{"compound": "Cd1 Mg3 Te4", "space_group": "P4̄3m, cubic", "system": "P dopant on a Cd site (P_Cd), alloy with an ordered atomic arrangement", "method": "r2SCAN+rVV10", "on-site magnetic moment of P in the +2 charge state, integrated over the PAW sphere [Bohr magnetons]": 0.08, "on-site magnetic moment of P in the 0 charge state, integrated over the PAW sphere [Bohr magnetons]": 0.29, "on-site magnetic moment of P in the -2 charge state, integrated over the PAW sphere [Bohr magnetons]": 0.06}